Task: estimate the SevenNet-0 (machine-learned potential) result for hexagonal CoAl₅ in P-62m.
Answer: mean atomic volume 14.5 Å³/atom